DFT results

oxygen on +3%-strained Ni_ML/Cu(111) by BEEF-vdW (Quantum ESPRESSO) => O adsorption energy from 1/2 to 1 ML -0.45 eV
oxygen adlayer on a Re(0001) slab at +2% strain with the second metal layer replaced by Ru by HSE06 (our DFT code, free layers: 2, k points: 12, layers: 4) => O adsorption energy from 1/2 to 1 ML -3.40 eV
chemisorbed O on 1 ML of Rh on Ru-covered Ag(111) strained by +1.6% by RPA (GPAW, free layers: 2) => O adsorption energy from 1/2 to 1 ML -1.10 eV
oxygen on Pt(111) at +7% strain by RPA (GPAW) => O adsorption energy from 1/2 to 1 ML -0.75 eV
oxygen adlayer on an Al(111) slab at +2% strain with the second metal layer replaced by Pd by HSE06 (our DFT code) => O adsorption energy from 1/2 to 1 ML -5.57 eV
oxygen adlayer on a Pt(111) slab at +4% strain with the second metal layer replaced by Pd by RPA (GPAW, free layers: 2, k points: 12, layers: 4) => O adsorption energy from 1/2 to 1 ML -0.09 eV
oxygen adlayer on a Co(0001) slab at -2.5% strain with the second metal layer replaced by Ni by BEEF-vdW (Quantum ESPRESSO, free layers: 2, k points: 12, layers: 4) => O adsorption energy from 1/2 to 1 ML -0.6 eV
oxygen adlayer on a Re(0001) slab at +2% strain with the second metal layer replaced by Os by the mean of r²SCAN and BEEF-vdW => O adsorption energy from 1/2 to 1 ML -3.26 eV, energy of swapping the top two layers under oxygen 0.34 eV/atom
atomic oxygen on a +9% strained Re(0001) surface by the mean of r²SCAN and BEEF-vdW => O adsorption energy from 1/2 to 1 ML -3.29 eV, energy of swapping the top two layers under oxygen 0.00 eV/atom
oxygen on a monolayer of Al on Pt on Al(111) at +2% strain by r²SCAN (our DFT code, free layers: 2, k points: 12, layers: 4, spin orbit: False) => O adsorption energy from 1/2 to 1 ML -5.74 eV
atomic oxygen on a +5% strained Os(0001) surface by RPA (VASP, free layers: 2, layers: 4) => O adsorption energy from 1/2 to 1 ML -1.88 eV
oxygen on Ta_ML/Nb(110) by the mean of r²SCAN and BEEF-vdW => O adsorption energy from 1/2 to 1 ML -3.99 eV, energy of swapping the top two layers under oxygen -0.12 eV/atom
oxygen on +7%-strained Rh_ML/Pt(111) by RPA (VASP, free layers: 2, k points: 12, layers: 4) => O adsorption energy from 1/2 to 1 ML -1.66 eV
oxygen on a monolayer of Ir on Pt on Pd(111) at +4% strain by RPA (VASP, free layers: 2, k points: 12, layers: 4) => O adsorption energy from 1/2 to 1 ML -1.32 eV
oxygen on -4.8%-strained Co_ML/Ir(111) by BEEF-vdW (Quantum ESPRESSO, free layers: 2, layers: 4) => O adsorption energy from 1/2 to 1 ML -1.68 eV
oxygen on a monolayer of Nb on W(110) by the mean of r²SCAN and BEEF-vdW => O adsorption energy from 1/2 to 1 ML -3.59 eV, energy of swapping the top two layers under oxygen 0.55 eV/atom